LuNiB$_{4}$ (Pbam)
functional: r2SCAN
magnetic moment per atom: 0.00 μ_B/atom